{"formula": "Li2GeS3", "sg": "Cc", "xc": "PBEsol", "remark": "without LO-TO splitting", "highest phonon wavenumber at q = 0 (without LO–TO splitting) [cm-1]": 425}
{"formula": "CuTi2As3", "sg": "No. 115", "xc": "r²SCAN", "lowest optical phonon frequency at Γ (imaginary shown as negative) [cm-1]": 82.10}
{"formula": "SrSeS", "sg": "Cmcm", "xc": "HSEsol", "computed Eg [eV]": 1.54}
{"formula": "Cs2AuBr", "sg": "No. 160", "xc": "r²SCAN", "formation energy per atom [eV/atom]": -1.20}
{"formula": "Pt3Ni2Au", "sg": "No. 123", "case": "at 7.5 GPa", "xc": "AM05", "computed Eg [eV]": 0.00}
{"formula": "Co2TaSi2", "sg": "No. 139", "xc": "AM05", "DOS near EF (about ±0.2 eV) [states/eV per atom]": 0.471}
{"formula": "MgZn5Te6", "sg": "No. 25", "xc": "PBEsol+D3", "computed minimum direct band gap [eV]": 1.272}
{"formula": "NaRhF6", "sg": "No. 148", "xc": "r²SCAN", "V/N [Å³/atom]": 13.1}